{"compound": "(101) surface of α-cristobalite SiO₂ with 4.9 Q³ silanols per nm²", "system": "reaction O-SiHCl2* + N2O → O-SiCl2(OH)* + N2 (oxidant's insertion; following O-H* + SiHCl3 → O-SiHCl2* + HCl; the grafted Si is bonded to one O of the surface), cell area 1.63 nm²", "method": "HSE06-D3(BJ)//r²SCAN+rVV10 with a ωB97M-V cluster correction", "remark": "not checked against measurements", "E_a (from the adsorbed state) [eV]": 2.06, "energy of the transition state with respect to the infinitely separated reactants [eV]": 1.80, "back-reaction barrier from the surface-bound products [eV]": 6.36, "overall kinetic barrier (largest E_later − E_earlier over all pairs of states, counting desorption) [eV]": 2.06}